Simulation summary

When GaAlB3N5 in R3m (+0.75% biaxial strain in the (11-20) plane) is calculated with DFT (PBEsol), the calculated bandgap is 2.19 eV.

When ZrTiN in Pmn21 is calculated with DFT (PBEsol), the ΔEf is -1.39 eV per atom.

We ran DFT (PBEsol) on AgLiO6Ta2 in R3 (-2% biaxial strain in the (0001) plane) and found that its calculated bandgap is 2.20 eV.

We ran DFT (PBEsol) on Al2LaO6Y in Fm-3m and found that its K0 is 212 GPa.